Calculated properties

BLYP run on WRh3 (space group P6_3/mmc), (0001) surface, 4.3 Å thin film (remark: doubtful: it includes the strain energy of another functional's geometry) finished: surface energy γ = 1.55 J/m^2
PBE+D3(BJ) run on Pt3S2Se4 (space group C2/m), neutral S-on-Pt antisite defect (site 2 of 2), calculated in a cell of 27 atoms finished: average outward displacement of the defect's nearest neighbors = 0.142 Å, maximum change in position of a host atom = 0.232 Å
DFT (PBE) run on rh-In2O3, (0001) surface, 9.8 Å thin film finished: mean nearest-neighbour (NN) spacing = 2.102 Å, film thickness (nucleus to nucleus) = 7.561 Å, min. internuclear distance = 2.009 Å
SevenNet-0 (machine-learned potential) run on Ba2ReGeO6 (space group P-3m1) finished: mean atomic volume = 14.9 Å3/atom
HSEsol run on ordered CdS0.25Se0.5Te0.25 (space group P3m1), neutral Cd vacancy defect (next to 3 S and 1 Se), calculated in a cell of 32 atoms (remark: doubtful: the moment doesn't fit the electron count, so bands are partly filled on this k-mesh) finished: calculated widest band gap in the vicinity of the Fermi level = 1.219 eV, calculated HOMO-LUMO energy gap ΔEHL = 0.000 eV, total magnetic moment per cell = 1 Bohr magnetons, largest atomic spin magnetic moment = 0.170 Bohr magnetons
DFT (PBE) run on hcp Co (space group P63/mmc), (0001) surface, 7.9 Å film (remark: doubtful: it includes the strain energy of another functional's geometry) finished: surface energy γ = 2.10 J/m^2; vs experiment: Co (β (HCP), P63/mmc): mean surface energy 2.1 J/m²
DFT (PBE) run on ordered Mg0.5Zn0.5O (space group R-3m), (11-20) surface, 9.0 Å thin film finished: calculated E_gap = 1.14 eV; vs experiment: Mg0.5Zn0.5O (alloy): band gap 4.5 eV (film)
DFT (PBEsol) run on LaNiSi2 (space group Cmcm), (001) surface, 8.2 Å thin film finished: surface energy γ = 1.50 J/m^2
DFT (PBEsol) run on La2YScO6 (space group Amm2), neutral Sc self-interstitial, calculated in a cell of 30 atoms finished: largest atomic spin magnetic moment = 0.383 Bohr magnetons
DFT (r2SCAN) run on ordered Sc0.75Al0.25N (space group R-3m), (11-20) surface, 6.3 Å thin film (remark: doubtful: it includes the strain energy of another functional's geometry) finished: surface energy γ = 2.61 J/m^2
DFT-LDA run on ordered BiBr1.5I1.5 (space group Cm), two-dimensional crystal, 1 monolayer (remark: doubtful) finished: IP = 6.83 eV
DFT (PBEsol) run on ordered LaAl0.5Ga0.5O3 (space group C2/m) finished: average distance from Ga to its 6 nearest neighbors = 1.972 Å, average distance from Al to its 6 nearest neighbors = 1.902 Å
MACE-MPA-0 (machine-learned potential) run on TiSiO4 (space group Cmmm), (100) surface, 9.4 Å thin film finished: surface energy γ = 0.71 J/m^2
DFT (PBEsol) run on ordered Zr0.5Ti0.5GeSi (space group C2) finished: lattice parameter a = 5.020 Å, cell length b = 8.565 Å, c-axis lattice parameter = 5.081 Å, crystallographic density Dx = 5.951 g/cm3, mean nearest-neighbour (NN) spacing = 2.629 Å, angle β between the conventional lattice vectors a and c = 119.5 °
rev-vdW-DF2 run on ordered FeSe0.5Te0.5 (space group P4mm), two-dimensional crystal, 1 monolayer finished: magnetization M = 0.90 Bohr magnetons per atom
DFT (PBEsol) run on WSeTe, In substituting for W in a sheet, 1 in 12 (remark: doubtful) finished: workfunction = 4.92 eV